Compound; Space group; Functional; Remark; Result
Cd1 Hg1 S1 Te1; P3m1; Stillinger-Weber (force field); -; "single-crystal elastic constant C44 21.16 GPa; νH 0.308; aggregate compressional wave velocity VP 3.350 km/s; transverse acoustic velocity vT in polycrystalline form 1.764 km/s; Debye temperature from elastic constants 191.2 K"
C1 I1 N1; R3m; SevenNet-0+D3(BJ) (machine-learned potential); -; "single-crystal elastic constant C44 1.91 GPa; νH 0.307"
Hf5ZrRh4; P4/mmm; PET-OMat-S (machine-learned potential); -; "single-crystal elastic constant C44 55.44 GPa; νH 0.380"
C2 Nb1 Si1; P3m1; SevenNet-l3i5 (machine-learned potential); -; "single-crystal elastic constant C44 38.52 GPa; νH 0.349; aggregate compressional wave velocity VP 7.394 km/s; transverse acoustic velocity vT in polycrystalline form 3.561 km/s; Debye temperature from elastic constants 514.3 K"
B6 Cr1 V2; P6/mmm; MACE-MPA-0 (machine-learned potential); -; "single-crystal elastic constant C44 223.0 GPa; νH 0.198; aggregate compressional wave velocity VP 10.95 km/s; transverse acoustic velocity vT in polycrystalline form 6.720 km/s; Debye temperature from elastic constants 1119 K"
UNiSb; P63/mmc; MACE-MPA-0 (machine-learned potential); -; "single-crystal elastic constant C44 63.98 GPa; νH 0.341"
Cd4 S1 Se1 Te2; P-4m2; SevenNet-l3i5 (machine-learned potential); -; "single-crystal elastic constant C44 17.82 GPa; νH 0.354; aggregate compressional wave velocity VP 3.281 km/s; transverse acoustic velocity vT in polycrystalline form 1.559 km/s; Debye temperature from elastic constants 164.5 K"
TaW4Ru4; I4/mmm; SevenNet-0 (machine-learned potential); -; "single-crystal elastic constant C44 33.60 GPa; νH 0.458; aggregate compressional wave velocity VP 4.609 km/s; transverse acoustic velocity vT in polycrystalline form 1.283 km/s; Debye temperature from elastic constants 175.0 K"
Ba2 N2 Os1; I4/mmm; PET-OMat-S (machine-learned potential); -; "single-crystal elastic constant C44 14.98 GPa; νH 0.326; aggregate compressional wave velocity VP 3.586 km/s; transverse acoustic velocity vT in polycrystalline form 1.822 km/s; Debye temperature from elastic constants 212.0 K"
NbMo2C2; R-3m; SevenNet-l3i5 (machine-learned potential); -; "single-crystal elastic constant C44 105.8 GPa; νH 0.343; aggregate compressional wave velocity VP 6.925 km/s; transverse acoustic velocity vT in polycrystalline form 3.386 km/s; Debye temperature from elastic constants 491.3 K"
Ag6 Al1 Mg1; P4/mmm; SevenNet-l3i5 (machine-learned potential); -; "single-crystal elastic constant C44 22.00 GPa; νH 0.406; aggregate compressional wave velocity VP 3.678 km/s; transverse acoustic velocity vT in polycrystalline form 1.460 km/s; Debye temperature from elastic constants 188.9 K"
As1 Ga6 N2 P3; P3m1; MACE-MPA-0 (machine-learned potential); -; "single-crystal elastic constant C44 31.66 GPa; νH 0.303; Vickers hardness HV from an empirical formula 5.418 GPa; aggregate compressional wave velocity VP 5.201 km/s; transverse acoustic velocity vT in polycrystalline form 2.763 km/s; Debye temperature from elastic constants 350.2 K"
Al2 Co2 Y1; I4/mmm; MACE-MPA-0 (machine-learned potential); -; "single-crystal elastic constant C44 51.51 GPa; νH 0.322; aggregate compressional wave velocity VP 5.735 km/s; transverse acoustic velocity vT in polycrystalline form 2.938 km/s; Debye temperature from elastic constants 388.1 K"
Ni2 Pt1 Sc3; P4/mmm; MACE-MPA-0 (machine-learned potential); -; "single-crystal elastic constant C44 44.10 GPa; νH 0.331; aggregate compressional wave velocity VP 4.833 km/s; transverse acoustic velocity vT in polycrystalline form 2.431 km/s; Debye temperature from elastic constants 318.0 K"
Nb1 Rh6 W1; P-3m1; PET-OMat-S (machine-learned potential); -; "single-crystal elastic constant C44 100.3 GPa; νH 0.293; aggregate compressional wave velocity VP 5.747 km/s; transverse acoustic velocity vT in polycrystalline form 3.108 km/s; Debye temperature from elastic constants 422.7 K"
Pt2Cu2Mn; R-3m; PET-OMat-S (machine-learned potential); not the ground state; "single-crystal elastic constant C44 56.24 GPa; νH 0.312; aggregate compressional wave velocity VP 4.306 km/s; transverse acoustic velocity vT in polycrystalline form 2.251 km/s; Debye temperature from elastic constants 311.3 K"